crystal; case; theory; remark; result
a-SiO2 slab with 4.1 surface OH per nm²; "reaction O-[C3H9Si]* + MoO2Cl2 → O-MoO2Cl* + [C3H9Si]Cl at a full inhibitor layer of hexamethyldisilazane (bound by SiMe3(NHSiMe3) + H* → SiC3H9* + SiC3H11N; 2.8 per nm²), less one molecule per cell,, cell footprint 1.45 nm²"; HSE06-D3(BJ)//r²SCAN+rVV10; "not checked against measurements; one patch of a glass that a learned potential made; the slab has a lower form"; "apparent barrier (transition state vs. separated reactants) 0.97 eV; activation barrier from the adsorbed state 1.64 eV; reaction energy from the separated reactants to the adsorbed products -0.45 eV; ΔE_rxn (separated reactants → separated products) 0.24 eV"
a-Si3N4 surface bearing 4.3 NH2 groups and 4.3 NH groups per nm²; "reaction [C2H2N3]* + HfCp(NMe2)3 → NMe2* + [C2H2N3]Hf(C5H5)(NMe2)2 (HfCp(NMe2)3 = (cyclopentadienyl)tris(dimethylamido)hafnium) at a full inhibitor layer of 1,2,4-triazole (bound by triazole + NH2* → C2H2N3* + NH3; 3.4 per nm²), cell footprint 1.16 nm²"; rev-vdW-DF2//r²SCAN+rVV10; "not checked against measurements; from a constrained structure, not a true saddle; its edge-sharing tetrahedra may be unusually reactive; one patch of a glass that a learned potential made; the slab has a lower form"; "apparent barrier (transition state vs. separated reactants) 0.48 eV; activation barrier from the adsorbed state 1.22 eV"
bare W(110) surface; "reaction Hf(NMe2)4 → Hf(NMe2)3* + NMe2* (Hf(NMe2)4 = tetrakis(dimethylamido)hafnium) at a full inhibitor layer of butylamine (bound by BuNH2 → C4H10N* + ½ H2; 6.1 per nm²), less one molecule per cell,, cell footprint 1.48 nm²"; rev-vdW-DF2//r²SCAN+rVV10; "not checked against measurements; from a constrained structure, not a true saddle"; "apparent barrier (transition state vs. separated reactants) 6.28 eV; activation barrier from the adsorbed state 6.80 eV; inhibitor-induced shift in transition-state energy (inhibited minus uninhibited surface, each at its best site) 9.28 eV"
bare Ru(0001) surface; "reaction Ru(tmm)(CO)3 → Ru(tmm)(CO)2* + CO* (Ru(tmm)(CO)3 = tricarbonyl(trimethylenemethane)ruthenium) at a full inhibitor layer of acetylacetone (enol) (bound by Hacac → C5H7O2* + ½ H2; 2.5 per nm²), cell footprint 1.57 nm²"; rev-vdW-DF2//r²SCAN+rVV10; "not checked against measurements; the inhibitors move aside, over an unknown barrier; the top may be a constrained point on the way into the layer"; "apparent barrier (transition state vs. separated reactants) 0.59 eV; inhibitor-induced shift in transition-state energy (inhibited minus uninhibited surface, each at its best site) 3.93 eV"